crystal; symmetry; system; theory; remark; result; lab value
ordered Ga2Si0.75Ge0.25O; C2, #5; +1.5% (100) biaxial strain; PET-MAD-S 1.6 (machine-learned potential); -; "total energy per atom referenced to zero strain 2.515 meV/atom; direction-averaged in-plane stress σip (positive for tension) 1.588 GPa"; -
LuYSi2; Amm2, #38; -; LDA; -; theoretical band gap 0.00 eV; -
Ir4FeMg2Ge3; P-4m2, #115; -; PET-OMat-S (machine-learned potential); -; mean atomic volume 17.1 Å3/atom; -
CS2; Cmce; at 4 GPa; r2SCAN+rVV10; doubtful; mh* (harmonic average over directions) 0.627 m_0; -
LiRbCs4O2Se; P4/mmm, #123; -; r²SCAN; -; electron band mass 0.40 m_0; -
Ag4Au3Sr2; Fmmm, #69; uniaxially strained by +0.75% along [001]; r²SCAN; -; "longest Sr bond length in the first coordination shell 3.823 Å; strain averaged over the two transverse directions -0.220 %"; -
CsTlTcFCl5; Imm2; -; HSE; doubtful: the run may have ended in a false, metastable or unconverged electronic or spin state; density of electronic states g(E) within roughly 0.4 eV on either side of the Fermi level 0.343 states/eV per atom; -
PtFeF6; R-3, #148; -; SevenNet-l3i5 (machine-learned potential); -; bulk elastic modulus 22 GPa; -
CuCl; F-43m, #216; with the lattice vectors of CuBr; GGA-PBEsol; -; "ν_VRH 0.242; polycrystalline longitudinal sound velocity 3.414 km s⁻¹; polycrystalline transverse sound velocity 1.992 km s⁻¹; Debye temperature from elastic constants 234.4 K"; "unstrained CuCl (sphalerite, F-43m): Debye temperature = 240 K (300 K); unstrained CuCl (zincblende, F-43m): Poisson's ratio = 0.396 (Hill average from single-crystal stiffnesses, ultrasonic pulse), longitudinal speed of sound = 3.512 km/s (Hill average from single-crystal stiffnesses, ultrasonic pulse), transverse speed of sound = 1.456 km/s (Hill average from single-crystal stiffnesses, ultrasonic pulse)"
TiTa2NbO8; C222; -; SOGGA; -; density of electronic states g(E) within roughly 0.4 eV on either side of the Fermi level 0.352 states/eV per atom; -
Cu5Ag2; R-3m, #166; -; EAM (force field); without LO-TO splitting; highest-frequency Γ mode without LO–TO splitting 258 1/cm; -
ZnCa4O5; I4, #79; +1.5% (001) biaxial strain; N12-SX; -; theoretical smallest valence-to-conduction band gap at the same k-point 4.809 eV; -
Ni3Sb4; C2/m, #12; at p = 7.5 GPa; GGA-PBEsol; -; density of electronic states g(E) within roughly 0.2 eV on either side of the Fermi level 0.459 states/eV per atom; -
V6Ga2C; I4/mmm; -; r²SCAN; doubtful: the cell's symmetry or starting geometry may have kept it from a lower structure; cell length a 5.751 Å; -
ordered In0.125Al0.875As0.875P0.125; Cm, #8; at p = 4 GPa; GGA-PBEsol; -; mean atomic volume 22.1 Å3/atom; -
CoTa; Pm-3m, #221; biaxially strained by -3% in the (001) plane, cell otherwise fixed; GGA-PBEsol; not the ground state; "average nearest-neighbour interatomic distance 2.578 Å; distance from tantalum to the closest atom in its first coordination shell 2.578 Å; longest Ta bond length in the first coordination shell 2.578 Å"; -